ωB97X-D3(BJ) gives the formation of Hf(N(CH$_{3}$)$_{2}$)3(SiH$_{3}$) and SiH$_{3}$N(CH$_{3}$)$_{2}$ from Hf(N(CH$_{3}$)$_{2}$)4 and Si$_{2}$H$_{6}$ in the gas phase a bond length r(Hf–N) (reactant 1, reacting bond) of 2.05 Å, a Mayer bond order of the reacting Hf-N bond in the first reactant of 1.04, a Hirshfeld charge of Hf in the first reactant of 0.70 e, a reacting Si–Si bond distance in reactant 2 of 2.33 Å, a Si-Si Mayer bond order (reacting bond, second reactant) of 0.95 and a second reactant's Hirshfeld charge on the reaction-site silicon atom of 0.2 e.
B3LYP-D4/C-PCM predicts that the first transition state in the aqueous cleavage of the Hf-N bond of HfF3-NHHf(OH)3 (a cluster model of the oxidised surface of a nitride of Hf) by HF2⁻ (3 further explicit waters, etchant at 1 mol/L, a path on which the metal first binds the new group; at this point: Hf-F forms) has a length of the Hf–N bond to the leaving group of 2.258 Å, an unsigned wavenumber of the imaginary mode of 61 cm^-1, a r(Hf–F, forming) of 3.398 Å and an angle between the incoming and leaving groups at the reaction center of 82 °.
ωB97X-D3(BJ) predicts that the transition state of the gas-phase reaction Hf(N(CH3)2)3Cp + HOSiH2OSiH2OH → Hf(OSiH2OSiH2OH)(N(CH3)2)2Cp + HN(CH3)2 (singlet path; path: direct proton transfer from the second OH; second reactant: a molecular model of a pair of neighbouring silanols; surface modeled: silica) has a d(Hf–N) of the breaking bond of 2.14 Å, a MBO of the breaking Hf–N bond of 0.81, a H-O distance (shorter breaking bond) of 0.99 Å, a H-O Mayer bond order (shorter breaking bond) of 0.84, a H-O distance (longer breaking bond) of 1.02 Å and a H-O Mayer bond order (longer breaking bond) of 0.75.
B3LYP-D4/C-PCM gives the transition state in the aqueous cleavage of the Hf-N bond of Hf(OH)3-NHHf(OH)3 (a cluster model of the oxidised surface of a nitride of Hf) by acid hydrolysis with H3O⁺ (3 further explicit waters, etchant at 1 mol/L, hydrolysis; at this point: Hf-N breaks) (remark: the vibrations don't confirm a saddle) a length of the Hf–N bond to the leaving group of 3.537 Å and an unsigned wavenumber of the imaginary mode of 29 cm^-1.